{"formula": "LaMnMg2", "sg": "P4/mmm", "case": "on the lattice of LaMnAl2", "xc": "LAK", "density of states within about 0.2 eV of the Fermi level [states/eV per atom]": 0.659, "mean Fermi velocity [10⁵ m/s]": 4.969, "spin polarisation near the Fermi level [%]": -2.76, "largest spin moment on one atom [μB]": 3.646}
{"formula": "SnPb", "sg": "Pmma", "xc": "DFT-PBE", "density of states within about 0.2 eV of the Fermi level [states/eV per atom]": 0.203, "mean Fermi velocity [10⁵ m/s]": 6.221}
{"formula": "Nb2BAs", "sg": "P63/mmc", "xc": "DFT-PBE", "density of states within about 0.2 eV of the Fermi level [states/eV per atom]": 0.310}
{"formula": "Ge4Si3C", "sg": "P3m1", "xc": "DFT-r2SCAN", "density of states within about 0.2 eV of the Fermi level [states/eV per atom]": 0.078}
{"formula": "MnO", "sg": "P42/mmc", "xc": "DFT (LDA)", "remark": "not the ground state", "density of states within about 0.2 eV of the Fermi level [states/eV per atom]": 0.575, "mean Fermi velocity [10⁵ m/s]": 2.852, "spin polarisation near the Fermi level [%]": -0.73, "largest spin moment on one atom [μB]": 3.389, "measured": "MnO (phase not stated): ordered moment = 4.58 μB (for Mn, type-II antiferromagnetic phase)"}
{"formula": "TiHf3C4", "sg": "Cmmm", "xc": "DFT-PBE", "density of states within about 0.2 eV of the Fermi level [states/eV per atom]": 0.145}
{"formula": "Al2SrSi2", "sg": "P-3m1", "case": "(0001) in-plane biaxial strain of +3%, no out-of-plane cell relaxation", "xc": "PBE+D3(BJ)", "density of states within about 0.2 eV of the Fermi level [states/eV per atom]": 0.128}
{"formula": "CuO", "sg": "P63mc", "xc": "DFT (LDA)", "density of states within about 0.2 eV of the Fermi level [states/eV per atom]": 1.028, "mean Fermi velocity [10⁵ m/s]": 2.439}
{"formula": "Cu3Au-type Ir3Ta", "xc": "r²SCAN+SOC", "density of states within about 0.2 eV of the Fermi level [states/eV per atom]": 0.318, "mean Fermi velocity [10⁵ m/s]": 6.235, "shear modulus (Hill average) [GPa]": 225.1, "Young's modulus (Hill average) [GPa]": 555.6, "elastic constant C11 [GPa]": 575.0, "elastic constant C12 [GPa]": 235.0}
{"formula": "Ti2Ru3RhAl2", "sg": "P4/mmm", "case": "+2% biaxial strain in the (001) plane, other dimensions held", "xc": "DFT-PBEsol", "density of states within about 0.2 eV of the Fermi level [states/eV per atom]": 0.373, "energy relative to the unstrained cell [meV/atom]": 15.88, "mean in-plane stress, positive in tension [GPa]": 9.617}
{"formula": "NiPtGeSi", "sg": "Pm", "case": "at 7.5 GPa", "xc": "PW91", "density of states within about 0.2 eV of the Fermi level [states/eV per atom]": 0.250}
{"formula": "BiSbO2Se2", "sg": "Cmmm", "xc": "BLYP", "density of states within about 0.2 eV of the Fermi level [states/eV per atom]": 0.489}
{"formula": "Zn3SSe2", "sg": "P-3m1", "case": "at 3 GPa", "xc": "DFT-r2SCAN", "density of states within about 0.2 eV of the Fermi level [states/eV per atom]": 0.139}
{"formula": "SnGaCa2", "sg": "Amm2", "xc": "rev-vdW-DF2", "density of states within about 0.2 eV of the Fermi level [states/eV per atom]": 0.330, "mean Fermi velocity [10⁵ m/s]": 4.340}
{"formula": "CdPbSSe", "sg": "P4/mmm", "xc": "DFT-PBE", "density of states within about 0.2 eV of the Fermi level [states/eV per atom]": 0.146}
{"formula": "Ti4ZrN5", "sg": "I4/m", "case": "(001) plane strained biaxially by +2%", "xc": "revPBE", "density of states within about 0.2 eV of the Fermi level [states/eV per atom]": 0.457}
{"formula": "Ag3In3GaSb", "sg": "Pm", "xc": "LAK", "density of states within about 0.2 eV of the Fermi level [states/eV per atom]": 0.316}
{"formula": "L21 Ni2MnGe", "case": "under uniaxial strain of -1.5% in the [001] direction", "xc": "DFT-PBE", "density of states within about 0.2 eV of the Fermi level [states/eV per atom]": 0.669, "mean Fermi velocity [10⁵ m/s]": 3.979, "spin polarisation near the Fermi level [%]": -25.72, "largest spin moment on one atom [μB]": 3.266}
{"formula": "Ti3ZrSi4", "sg": "Pm", "case": "at 4 GPa", "xc": "DFT (LDA)", "density of states within about 0.2 eV of the Fermi level [states/eV per atom]": 0.291}
{"formula": "Nb", "case": "at 8 GPa", "xc": "DFT-PBEsol", "density of states within about 0.2 eV of the Fermi level [states/eV per atom]": 1.412, "mean Fermi velocity [10⁵ m/s]": 5.966, "melting point [K]": 2946, "measured": "Nb (bcc, Im-3m) at ambient pressure: melting point = 2468 °C, or 2741 K (polycrystal, reactor grade, unalloyed)"}
{"formula": "Nb5C2N3", "sg": "C2/m", "xc": "revPBE", "density of states within about 0.2 eV of the Fermi level [states/eV per atom]": 0.442}
{"formula": "AlMn3C", "sg": "Pm-3m", "case": "at 10 GPa", "xc": "DFT-PBE", "density of states within about 0.2 eV of the Fermi level [states/eV per atom]": 0.707, "spin polarisation near the Fermi level [%]": -40.01, "largest spin moment on one atom [μB]": 1.125, "measured": "AlMn3C (perovskite type, Pm-3m) at ambient pressure: ordered moment = 1.25 μB (for Mn)"}
{"formula": "SiHfSe4", "sg": "Cmmm", "xc": "DFT-PBE", "density of states within about 0.2 eV of the Fermi level [states/eV per atom]": 0.176}
{"formula": "Si3GeSn2", "sg": "P3m1", "xc": "DFT-PBEsol", "density of states within about 0.2 eV of the Fermi level [states/eV per atom]": 0.247}
{"formula": "Ni2CoFe", "sg": "F-43m", "xc": "DFT-PBEsol", "density of states within about 0.2 eV of the Fermi level [states/eV per atom]": 1.151, "mean Fermi velocity [10⁵ m/s]": 2.155, "spin polarisation near the Fermi level [%]": -70.34, "largest spin moment on one atom [μB]": 2.732}
{"formula": "Pt2NbSe6", "sg": "P-3m1", "xc": "GFN1-xTB (tight binding)", "density of states within about 0.2 eV of the Fermi level [states/eV per atom]": 0.998}
{"formula": "Hf4CN3", "sg": "Cmmm", "case": "using the Ti4CN3 cell parameters", "xc": "DFT-PBE", "density of states within about 0.2 eV of the Fermi level [states/eV per atom]": 0.206}
{"formula": "WNbS4", "case": "nanosheet", "xc": "DFT-PBE", "density of states within about 0.2 eV of the Fermi level [states/eV per atom]": 0.449}
{"formula": "ReTiS4", "case": "nanosheet, biaxially strained in plane by -0.75%", "xc": "PBEsol+SOC", "density of states within about 0.2 eV of the Fermi level [states/eV per atom]": 0.336}
{"formula": "Ni2PdIrSi4", "sg": "Pm", "xc": "DFT-PBE", "density of states within about 0.2 eV of the Fermi level [states/eV per atom]": 0.279}
{"formula": "NaMoO3", "sg": "Pm-3m", "xc": "PW91", "remark": "doubtful", "density of states within about 0.2 eV of the Fermi level [states/eV per atom]": 0.220}
{"formula": "VZrN", "sg": "Pmn21", "xc": "DFT-r2SCAN", "density of states within about 0.2 eV of the Fermi level [states/eV per atom]": 0.569}